Calculated properties

Q: What does LAK on r2SCAN geometries give for a Ga atom (bonded to 4 O; 3.95 Å from the defect) at an O vacancy holding one H (charge +1; as H on metal; the missing O was bonded to 1 Ga and 3 Zn; nearest metals Ga at 1.9 Å, Zn at 2.1 Å, Zn at 2.7 Å, Zn at 3.3 Å and Zn at 3.4 Å) in low-density non-crystalline InGaZnO4 (mass density 5.53 g/cm³) (remark: such values missed their lab check; a learned potential made the glass)?
A: The ⁷¹Ga C_Q is 23.6 MHz.